Computed values

When the gas-phase abstraction Pt(CH3)2(cod) + CH3 → Pt(CH2)(CH3)(cod) + CH4 (cod: 1,5-cyclooctadiene) is calculated with PBE0-D3(BJ)//ωB97X-D3(BJ) (remark: the same calculation in ωB97M-V missed its lab check on activation energies), the ΔH‡(298 K) relative to separated reactants on the doublet surface is 27.0 kJ/mol.

When the ligand redistribution SiHCl3(g) + BH3(g) → SiH2Cl2(g) + BH2Cl(g) is calculated with CCSD(T)//ωB97X-D3(BJ) (remark: not checked against measurements), the ΔH‡(298 K) relative to separated reactants on the singlet surface is 61.2 kJ/mol.

When the gas-phase reaction CH2NH → HCN + H2 is calculated with ωB97M(2)//PBE0-D3(BJ) (remark: the same calculation in ωB97M-V missed its lab check on main-group barriers), the ΔH‡_298 (single step) is 407.1 kJ/mol.

We ran ωB97M-V//PBE0-D3(BJ) on the gas-phase reaction SiHCl3 → SiCl2 + HCl (remark: not checked against measurements) and found that its ΔH^‡(298 K), single step is 288.9 kJ/mol, its Gibbs free energy of activation at 298 K and 1 bar (one step) is 283 kJ/mol, its Gibbs free energy of activation at 500 K and 1 bar (one step) is 280 kJ/mol and its Gibbs free energy of activation at 700 K and 1 bar (one step) is 277 kJ/mol.

We ran PW6B95-D3(BJ)//ωB97X-D3(BJ) on the gas-phase oxygen transfer MoCp2 + N2O → MoOCp2 + N2 (remark: the same calculation in ωB97M-V missed its lab check on activation energies) and found that its enthalpy barrier at 298 K with respect to the free reactants on the triplet potential energy surface is 8.9 kJ/mol.

When the gas-phase reaction B(nBu)Cl2 → BHCl2 + C4H8 (C4H8: 1-butene) is calculated with ωB97M-V//PBE0-D3(BJ) in PySCF (remark: this method missed its lab check), the ΔH^‡(298 K), single step is 151.7 kJ/mol.

When the gas-phase silylation Pt(CH3)3Cp + SiH4 → Pt(SiH3)(CH3)3 + CpH is calculated with PW6B95-D3(BJ)//ωB97X-D3(BJ) (remark: not checked against measurements), the ΔH‡(298 K) relative to separated reactants on the singlet surface is 132.3 kJ/mol.

When the gas-phase reaction Hf(CH3)2Cp2 + SiH(NH2)3 → HfH(CH3)Cp2 + Si(CH3)(NH2)3 (second reactant: a molecular model of a hydride on nitride; surface modeled: silicon nitride) is calculated with PW6B95-D3(BJ)//ωB97X-D3(BJ) (remark: not checked against measurements), the ΔH‡(298 K) relative to separated reactants on the singlet surface is 61.2 kJ/mol.